We ran PBE on CsCl-type CaHg [Pm-3m] and found that its formation enthalpy is -0.57 eV/atom. In experiments on it, the formation enthalpy is -114 kJ/mol (298 K, Knudsen effusion mass spectrometry).
When MgReSbBi [I4/mmm] (at the lattice parameters of LiReSbBi) is calculated with PBEsol (remark: doubtful), the density of electronic states g(E) within roughly 0.2 eV on either side of the Fermi level is 0.789 states/eV per atom.
When ordered HgSe0.8Te0.2 [Cm] (at the lattice parameters of Cd5Se4Te) is calculated with HSE06 (remark: doubtful: the step to a band edge, which was taken from another method's bands, may not hold here), the theoretical energy gap is 0.00 eV.
We ran r2SCAN on Sr2HfTiO6 [Amm2] (+3% biaxial strain in the (001) plane) and found that its ε⊥ (normal to the (001) plane) is -2.036 %.
When HfNF [F-43m] is calculated with PBEsol, the wavenumber of the lowest-lying optical phonon at the Brillouin zone centre (negative if imaginary) is 257.9 cm⁻¹, the relative permittivity εr (electronic contribution, averaged over directions) is 5.936, the mean long-wavelength refractive index is 2.437 and the refractive index difference ne − no is 0.000.
We ran PBE on Y3Sc4InN8 [Pm] and found that its volume is 13.0 A^3/atom.
We ran HSE06@PBE on BaCaZr2O6 [Pmm2] and found that its theoretical energy gap is 5.17 eV.
We ran rev-vdW-DF2 on ScCd [Pm-3m] (at the lattice parameters of ScPt) and found that its density of electronic states g(E) within roughly 0.2 eV on either side of the Fermi level is 1.160 states/eV per atom and its mean Fermi velocity ⟨vF⟩ is 2.968 10⁵ m/s.
When SrPbAsI [Pmm2] (at a pressure of 0.5 GPa) is calculated with PET-OMAD-S (machine-learned potential), the volume is 43.9 A^3/atom.
When Ga2Al4NP5 [P3m1] is calculated with PBEsol, the a-axis length is 3.758 Å, the unit cell dimension c is 18.44 Å, the calculated density is 3.064 g/cm3 and the average nearest-neighbor distance is 2.246 Å.
We ran vdW-DF-cx on HfSnO4 [P-4m2] (remark: without LO-TO splitting) and found that its highest optical phonon frequency at Γ is 686 cm⁻¹.
We ran PET-OMat-S (machine-learned potential) on ordered W0.5Mo0.5IrCo2 [Amm2] and found that its volume is 12.8 A^3/atom.
When Ni2BiAsO6 [Cmcm] is calculated with PBE+U, the a-axis length is 7.917 Å, the b is 12.32 Å and the unit cell dimension c is 5.441 Å.
We ran PBEsol on TaNb3AsP3 [Cm] (remark: doubtful) and found that its density of electronic states g(E) within roughly 0.2 eV on either side of the Fermi level is 0.140 states/eV per atom.
When 51R-SiC [R3m] (+0.5% biaxial strain in the (0001) plane) is calculated with r2SCAN, the strain energy is 0.960 meV per atom and the mean in-plane normal stress in the tension-positive convention is 3.064 GPa.
When Sc3BN4 [Cmc21] is calculated with PBE, the orientationally averaged effective hole mass (harmonic average) is 1.165 m_0.